DFT results

formula, symmetry, case, method, remark, result
amorphous SiO2 with 4.1 OH groups/nm², -, "C atom (in a molecule with no bond to the surface; bonded to 2 H, C and S) of intact adsorbed BuSH, coverage 0.69 per nm²", r2SCAN on r2SCAN+rVV10 geometries, "one small patch, and a learned potential made the glass; the surface is metastable, as it has a lower form", "ground-state q_Bader(C) -0.07 e; net Bader charge of the core-ionized carbon atom, core-hole charge included -1.08 e; number of electrons gained by the adsorbate on core-hole formation from Bader analysis, which overestimates the charge transfer 0.08"
a-SiCN:H with 39 at.% H (modeled as Si36N22C28H54), -, "reaction Si-C + H2S → Si-SH + H-C of one molecule with one Si-C bond, at one 1.92 Å bond picked for a low transition state, with the attacked Si bonded to 2 N and 2 C, and the leaving C to 1 H and 3 Si at angles of 93°, 102° and 146° to the bond", transition-state theory on r2SCAN+rVV10, not checked against measurements; the glass is a bond-switching model; a higher saddle may lie on the way; no tunnelling or back reaction, "log10 of the attempt frequency in s⁻¹ at 25 °C, including the zero-point energy factor 11.4; decadic logarithm of the rate coefficient in s⁻¹ for a molecule in the site neighbouring the bond at 400 °C 3.0; log₁₀ of the pseudo-first-order rate constant per bond in s⁻¹, in equilibrium with gas at 1 bar and 400 °C 0.0; log10 of the attempt frequency in s⁻¹ at 400 °C, including the zero-point energy factor 11.2; decadic logarithm of the rate coefficient in s⁻¹ for a molecule in the site neighbouring the bond at 900 °C 6.4; log₁₀ of the pseudo-first-order rate constant per bond in s⁻¹, in equilibrium with gas at 1 bar and 900 °C 2.4"
gaseous IrF(NH2), -, name: amidofluoroiridium, CCSD(T)//ωB97X-D3(BJ), not checked against measurements, negative-ion vertical detachment energy 2.31 eV
β-Ga2O3, -, "H_i–Mg_Ga, charge 0, at a 6-fold site of Ga, C1 symmetry, atom: the defect's H, with 1 O as neighbours", r2SCAN, -, "H···A distance (A = nearest acceptor faced by O–H, here O) 1.91 Å; O···O distance to the nearest acceptor that the O–H bond points toward 2.84 Å; O-H···O angle to the nearest acceptor that the O-H bond points toward 157 °"
HfZrO4, "Pc, monoclinic", "V_O, polar orthorhombic phase, Hf and Zr in alternate (001) planes, charge +1, spin 1/2, on the O site with 1 Hf and 2 Zr at a mean 2.11 Å, about C1 symmetry, nucleus: Zr with 6 O at 2.10 to 2.22 Å, with the most spin", r2SCAN on HSE06 geometries, -, C_Q(⁹¹Zr) -56.5 MHz; Voronoi spin population of the atom 0.276 electrons
clean Cu(111) surface, -, "reaction RuO4 → RuO3* + O* at a full inhibitor layer of diethyl sulfide (bound by Et2S → C4H9S* + ½ H2; 2.7 per nm²), less one molecule per cell,, 1.48 nm² cell", r2SCAN+rVV10, -, reacting Ru···O separation at the transition state 2.55 Å; reacting Ru···Cu separation at the transition state 2.60 Å; reacting O···Cu separation at the transition state 1.89 Å
amorphous In-Ga-Zn-O (In:Ga:Zn = 2:1:1), -, "O atom (bonded to 1 In, 1 Ga and 1 Zn at 1.84 to 2.03 Å), defect-free, quenched sample 3", LAK on r2SCAN geometries, such values missed their lab check; a learned potential made the glass, C_Q (e²qQ/h) of ¹⁷O 3.44 MHz
free pair of neutral hydrogen and yttrium atoms, -, lowest electronic state found, scalar-relativistic r2SCAN, -, highest occupied one-electron energy level at an internuclear separation of 0.25 Å -3.14 eV; highest occupied one-electron energy level at an internuclear separation of 0.3 Å -3.10 eV; highest occupied one-electron energy level at an internuclear separation of 0.35 Å -3.76 eV; highest occupied one-electron energy level at an internuclear separation of 0.4 Å -3.69 eV; highest occupied one-electron energy level at an internuclear separation of 0.45 Å -3.51 eV; highest occupied one-electron energy level at an internuclear separation of 0.5 Å -3.29 eV
non-crystalline InGaZnO4, -, "O atom (bonded to 2 In, 1 Ga and 1 Zn; to 2 In and 1 Ga without the defect; 2.85 Å from the defect) at interstitial H (charge -1; as a hydroxyl; nearest metals In at 2.4 Å, Zn at 2.5 Å, Ga at 2.6 Å, Zn at 2.9 Å and In at 3.0 Å)", r2SCAN, "such values missed their lab check; a learned potential made the glass; the structure isn't a minimum in HSE06; it may ionize in a larger cell; metals trap two of the electrons, and in HSE06 such forms are almost never as stable as charge +1", C_Q (e²qQ/h) of ¹⁷O 3.95 MHz; quadrupole asymmetry parameter η 0.23
Σ5 (310)[001] symmetric tilt GB in CsCl-type RuAl with Mo on Ru sites, -, 3.55 solute atoms per nm², LAK + Landauer transport, the same calculation in r2SCAN missed its lab check on pure metals' clean boundaries; may not be converged, additional specific resistance due to the solute 0.52 fΩ m²; AR 3.09 fΩ m²; mean reflection coefficient for electrons 80.1 %; G/A (Landauer) 0.2589 ×10¹⁵ S/m²
Mo, "Im-3m, cubic", P_Mo, r2SCAN, -, point-defect relaxation volume from a 216-site supercell calculation -4.4 Å3; shortest defect–Mo distance 2.72 Å; QTAIM charge of the P defect atom -1.03 e
L21 Cu2ZrAl, -, "(111) top surface, current in that plane and perpendicular to [10-1], single crystal with fully diffuse surfaces", r2SCAN + a Boltzmann size-effect model, not checked against measurements; its bulk resistivity comes from a calculation that missed its lab check, thin-film resistivity at 295 K and 5 nm thickness 31.5 μΩ-cm; thin-film resistivity at 295 K and 10 nm thickness 23.8 μΩ-cm; thin-film resistivity at 295 K and 20 nm thickness 20.0 μΩ-cm